## BaNi$_{4}$TlAs$_{4}$ (barium nickel thallium arsenide) in #65
r²SCAN results
formation enthalpy: -0.49 eV atom⁻¹

## Hf2ZrN in C2/c, (100) surface
r²SCAN results
surface formation energy: 2.09 J/m^2

## SnV$_{4}$O$_{12}$ (tin vanadium oxide) in #5
r²SCAN results
K$_{0}$: 45 GPa

## Nb-Ir compound NbIr in #51, (100) facet, sites: 1
RPA, on RPBE's structures results
RPA adsorption energy of H: -0.72 eV

## Ca$_{16}$Sn$_{15}$AsO$_{48}$ in #2
r²SCAN results
K$_{0}$: 165 GPa

## Tl$_{2}$Hg$_{3}$S$_{4}$ (thallium mercury sulfide) in #15
r2SCAN+rVV10 results
net magnetization: 0.00 μ_B/atom

## Tb$_{4}$Se$_{3}$ (terbium selenide) in #166
r2SCAN+rVV10 results
formation enthalpy: -1.76 eV atom⁻¹

## TaPdPt2 in Pmmn
DFT-LDA results
V/N: 14.9 A^3/atom

## Ca$_{3}$AlSb$_{3}$ (calcium aluminum antimonide) in #62, (100) facet
the study of adsorption in HSE06 (starting from r2SCAN+rVV10's structures) results
adsorption energy E$_{ads}$ of S at the HSE06 level: -0.88 eV

## Ca$_{2}$HfO$_{4}$ (calcium hafnium oxide) in #55
r2SCAN+rVV10 results
formation enthalpy: -3.58 eV atom⁻¹

## Na$_{4}$Ni$_{5}$O$_{10}$ (sodium nickel oxide) in #2
r2SCAN+U results
elastic shear modulus: 70 GPa
Young's modulus E: 175 GPa

## fluorite-type UN$_{2}$
r2SCAN+rVV10 results
density: 12.20 g/cc
decomposition energy (negative if stable): -58 meV per atom
cohesion energy: 6.82 eV atom⁻¹
experimental value: density = 11.73 g/cm³ (face-centred cubic)

## Ag16Cu8TcP7Se32 in P1, (001) surface
r²SCAN results
remark: may be polar
surface formation energy: 0.53 J/m^2

## Cu$_{3}$Ga$_{2}$(SeO$_{3}$)$_{6}$ in #14
r²SCAN results
net magnetization: 0.00 μ_B/atom

## W-Rh compound WRh$_{5}$ in #65
r²SCAN results
net magnetization: 0.00 μ_B/atom

## CeZr$_{11}$O$_{24}$ (cerium zirconium oxide) in #8
r²SCAN results
formation enthalpy: -3.70 eV atom⁻¹